Simulation summary

r²SCAN+rVV10 gives GaCd3Cu8GdGe3Te4Se12 [Pm] (remark: the magnetic order is undecided) a lead of parallel spins over the best other order of -1 meV per magnetic atom.

r²SCAN+rVV10 predicts that the (100) surface plane of Ta2SrSe4 [Pbcm] (remark: perhaps lowered by a distortion) has a surface energy of 0.81 J/m².

r²SCAN gives L21 AlHfCo2 a largest atomic moment of 1.17 μB, a magnetisation of 0.00 T, a size of the spin polarisation at Fermi level of 0.00 % and a lead of parallel spins over the best other order of -37 meV per magnetic atom. Measurements on it find a saturation moment per atom of 0.203 μB (at 4.2 or 5 K).

r²SCAN+rVV10 predicts that the (0001) surface plane of TaHf2Se6 [P-31m] has a surface energy of 0.18 J/m².

a learned potential, on slabs that it relaxed and DFT didn't predicts that Na3VS3O12 [R-3] has a mean surface energy of the equilibrium shape, from slabs that a learned potential relaxed and DFT didn't of 0.46 J/m², a share of the equilibrium shape on its main form of face, from slabs that a learned potential relaxed and DFT didn't of 68 %, a flatness of the equilibrium shape, from slabs that a learned potential relaxed and DFT didn't of 1, an elongation of the equilibrium shape, from slabs that a learned potential relaxed and DFT didn't of 2.21 and a sphericity of the equilibrium shape, from slabs that a learned potential relaxed and DFT didn't of 0.86.

r²SCAN predicts that Ir18Ti17Si [P4/mmm] has a formation energy of -0.95 eV per atom.

r²SCAN+rVV10 gives the (112) surface plane of BiLa2 [I4/mmm] a work function of 3.11 eV.

DD-RSH-CAM with spin-orbit coupling predicts that HfRaN2 [I-42d] has a theoretical band gap of 2.56 eV.